DFT results

HSE06+D3(BJ) predicts that NbMo₃S₇Se (Cm, no. 8) has a density of states within about 0.4 eV of the Fermi level of 0.207 states/eV per atom.

r2SCAN+rVV10 predicts that W₂Pb₂S₅Se₃ (P3m1, no. 156) has a density of states within about 0.4 eV of the Fermi level of 0.403 states/eV per atom.

r2SCAN-L predicts that Cr₃MnSe₈ (R3̄m, no. 166) (biaxially strained by -3% in the (0001) plane) has a density of states within about 0.4 eV of the Fermi level of 0.492 states/eV per atom, a spin polarisation near the Fermi level of 66.54 % and a largest spin moment on one atom of 3.018 μB.

vdW-DF3-opt1 predicts that TaCr₂ (P6₃/mmc, no. 194) has a density of states within about 0.4 eV of the Fermi level of 1.020 states/eV per atom.

DFT-PBEsol gives Sc₃FeS₆ (R3̄, no. 148) (non-spin-polarized) a density of states within about 0.4 eV of the Fermi level of 0.688 states/eV per atom and an energy relative to the ferromagnetic start of 171.1 meV per Fe atom.

DFT-PBEsol gives Sn₃Cd₃Se₅Te (P4mm, no. 99) a density of states within about 0.4 eV of the Fermi level of 0.197 states/eV per atom.

DFT-HSE06 gives LaIn2 (Cmmm) (on the lattice of CeIn2) a density of states within about 0.4 eV of the Fermi level of 0.436 states/eV per atom.

DFT-PBEsol predicts that Ti7W5 (Cmmm) has a density of states within about 0.4 eV of the Fermi level of 1.381 states/eV per atom.